Computed values

Formula	Symmetry	System	Theory	Remark	E_vac − E_F [eV]	expt.
WMo2Si6	-	film with its surfaces parallel to the (001) planes, approximately 10 Å in thickness, {100}-oriented with respect to the parent tetragonal axes	AM05	-	4.6	-
bunsenite (NiO)	-	(001)-oriented surface, 8.4 Å thick	DFT-PBE	not the ground state	4.4	NiO (Fm-3m): work function 6.3 eV (photoemission spectroscopy)
W2MoSi6	C222	(001) surface, 19.9 Å film	DFT (LDA)	-	4.5	-
Ta2PdS6	No. 12	two-dimensional crystal, 1L	DFT-PBE	-	5.5	-
CuAlPBr	R3m	sheet, 4 layers	DFT (LDA)	doubtful	4.6	-
(001)-oriented FeB surface	No. 62	5.9 Å thick	DFT-PBEsol	-	4.8	FeB (Pnma): work function 3.6 eV
orthorhombic NiGe	Pnma	(100) surface, 10.6 Å film	DFT-PBE	-	4.6	-
(101)-oriented Cd surface	No. 139	13.9 Å thick	r2SCAN+rVV10	-	4.3	Cd (hexagonal close packed, P63/mmc): work function 4.22 eV